As2 Hg1 (Pna21) by r²SCAN → calculated band gap Eg 0.6 eV
zinc-blende cadmium(II) telluride by GLLB-SC → orientationally averaged effective hole mass (harmonic average) 0.193 m_e; vs measured: hole mass 0.75 m_e (zincblende)
Pt1 S2 Sn1 Te2 (Imm2), [010] axis strained uniaxially by -2% by r²SCAN → a 7.683 Å, b 7.685 Å, unit cell dimension c 10.73 Å, density ρ 6.637 g/cm3, mean nearest-neighbour distance 2.560 Å, minimum first-shell distance around Sn 2.587 Å
Na6H2ClF3 (Cm) by GGA-PBEsol → volume 15 A^3/atom
Au3 Cu1 Zr2 (P4mm) by MACE-MPA-0 (machine-learned potential) → polycrystalline shear modulus in the Voigt-Reuss-Hill approximation 23.03 GPa, Hill-averaged Young's modulus 65.46 GPa, C11 139.1 GPa, C12 137.6 GPa, C13 117.4 GPa, C33 257.1 GPa
Au2 Cu1 Pb1 Se4 (I-42m) by GGA-PBEsol (remark: without LO-TO splitting) → highest optical phonon frequency at Γ 205 cm-1
Pt2 Ta3 Ti1 W2 (I4mm) by HSE → calculated band gap Eg 0.0 eV
Ir1 Mn1 Zr1 (Imma), +1.5% biaxial strain parallel to (001), zero out-of-plane strain by GGA-PBEsol → electronic density of states near the Fermi level (within about 0.2 eV) 1.005 states/eV per atom, highest spin magnetic moment among all atomic sites 2.324 Bohr magnetons, strain energy Es 9.414 meV atom⁻¹, ⟨σ∥⟩ (tension positive) 6.451 GPa
Ba1 Mg1 Sr2 Te4 (Imma) by CAM-B3LYP → calculated band gap Eg 4.6 eV
Pd8 Ta1 Zr1 (Cmmm) by MACE-MPA-0 (machine-learned potential) → bulk elastic modulus 157 GPa
Hg1 Na2 S2 Sn1 Te2 (Fmm2), [001] axis strained uniaxially by +1% by HSE → calculated minimum direct energy gap 0.961 eV
Co5 Cu1 (Cmmm), (100) in-plane biaxial strain of +2.25% by MACE-MPA-0 (machine-learned potential) → strain energy Es 7.355 meV atom⁻¹, ⟨σ∥⟩ (tension positive) 4.383 GPa
Bi1 Gd2 N1 (P4/nmm) by GGA-PBEsol → bulk elastic modulus 72 GPa
Co1 Ga3 Ge2 Sc3 (P-62m), [1-100] axis strained uniaxially by -1.5% by PBEsol+DMFT → largest local d moment surviving at long times in the paramagnet 0.092 Bohr magnetons, max. d-shell μ_inst 1.387 Bohr magnetons, quasiparticle mass renormalization 1.067
Li1 Se2 Yb1 (R-3m) by HSE (remark: 4f levels left out) → calculated minimum direct energy gap 3.874 eV, orientationally averaged effective hole mass (harmonic average) 0.628 m_e, polycrystalline shear modulus in the Voigt-Reuss-Hill approximation 29.09 GPa, Hill-averaged Young's modulus 72.10 GPa, C11 107.0 GPa, C12 27.72 GPa
beta-Al2TiO5 (Cmcm) by r²SCAN → maximum first-shell O–neighbour separation r_max 2.140 Å